a Si vacancy near the interface of HfO2/SiO2 on Si0.75Ge0.25(001) strained to Si, 3.1 Å into the Si0.75Ge0.25 from interface 4, the lower (001) face of Si0.75Ge0.25 against SiO2, at a site bonded to 2 Ge + 2 Si | r²SCAN (remark: one site in one model; shallow levels aren't counted; a nearby site is lower; a lower state of another sort isn't counted) | stable charge state q at E_F = E_V (Si0.75Ge0.25): 0.00 e | q(E_F = E_CBM), Si0.75Ge0.25: -2 e
a Si vacancy near the interface of SiO2 on Si0.75Ge0.25(110) strained to Si, 6.5 Å into the Si0.75Ge0.25 from interface 2, at a site bonded to 2 Ge + 2 Si | HISS (remark: one site in one model; shallow levels aren't counted) | stable charge state q at E_F = E_V (Si0.75Ge0.25): 1 e | q(E_F = E_CBM), Si0.75Ge0.25: -1 e